PBEsol gives As8 Ga3 In5 [Pm] a formation energy of -0.21 eV per atom. optB88-vdW predicts that Ba2 Bi1 Ca2 Hg4 Sb3 [Cm] (remark: doubtful: it includes the strain energy of another functional's geometry) has a formation energy of -0.74 eV per atom. optB88-vdW gives Al1 Ca2 Cu3 Pb4 [P-4m2] (remark: doubtful: it includes the strain energy of another functional's geometry) a formation energy of -0.07 eV per atom. r2SCAN gives Cr2 Ge2 Sc1 [I4/mmm] a formation energy of -0.40 eV per atom. TPSS predicts that Ag9 Cu1 [P4/m] (remark: doubtful: it includes the strain energy of another functional's geometry) has a formation energy of 0.03 eV per atom. PET-OMat-S (machine-learned potential) gives Al5 Cu1 Ir1 Ti1 [P3m1] a formation energy of -0.44 eV per atom. r2SCAN gives iron diboride [P6/mmm] (remark: doubtful: it includes the strain energy of another functional's geometry) a formation energy of 0.12 eV per atom. r2SCAN-L gives Hf8 V1 [I4/mmm] (remark: doubtful: it includes the strain energy of another functional's geometry) a formation energy of 0.22 eV per atom. r2SCAN gives Al4 La2 N1 O1 Si4 [P4/mmm] (remark: doubtful: it relaxed to a cell whose proportions differ from the given one's by over 8%) a formation energy of -0.56 eV per atom. PBEsol gives Ag1 Cl6 Co1 Rb2 [P-3m1] a formation energy of -1.17 eV per atom. PBEsol+D3(BJ) gives Ca1 I6 K2 Pb1 [Fm-3m] (remark: doubtful: it includes the strain energy of another functional's geometry) a formation energy of -1.66 eV per atom. LDA gives Ga1 In1 P2 [P3m1] a formation energy of -0.27 eV per atom. WC gives MnCr3Pt12 [Im-3m] (remark: doubtful: it includes the strain energy of another functional's geometry) a formation energy of -0.27 eV per atom. MS2 predicts that Al1 As1 P1 Sc1 [I4_1md] (remark: doubtful: it includes the strain energy of another functional's geometry) has a formation energy of -0.84 eV per atom. PBEsol predicts that C1 Fe2 Ga1 [P6_3/mmc] (remark: not the ground state) has a formation energy of -0.11 eV per atom. PBEsol gives Al4 Co1 Cu3 [Cmmm] a formation energy of -0.33 eV per atom. PET-OMat-S (machine-learned potential) predicts that Cu3Au-type VIr3 has a formation energy of -0.49 eV per atom. r2SCAN predicts that tantalum(IV) selenide [P2_1/c] has a formation energy of -0.75 eV per atom. SevenNet-0 (machine-learned potential) predicts that Al1 Sn1 Ti4 [P-6m2] has a formation energy of -0.36 eV per atom. rSCAN gives vanadium(II) oxide [I-4m2] (remark: doubtful: it includes the strain energy of another functional's geometry) a formation energy of -1.92 eV per atom. In the lab, VO (NaCl type, Fm-3m) shows a formation enthalpy of -431.79 kJ/mol (298.15 K, combustion calorimetry). r2SCAN gives Ni3 Sb1 Sn2 [P4/mmm] a formation energy of 0.14 eV per atom. MACE-MPA-0+D3(BJ) (machine-learned potential) gives Cl1 Sb1 Se1 [P6_3mc] a formation energy of -0.62 eV per atom. PET-OMAD-S+D3(BJ) (machine-learned potential) predicts that Mg3Cd2S2Te3 [Cm] has a formation energy of -0.76 eV per atom. PET-MAD-S 1.6 (machine-learned potential) predicts that B1 Ga1 P2 Si4 [I-4] has a formation energy of -0.07 eV per atom.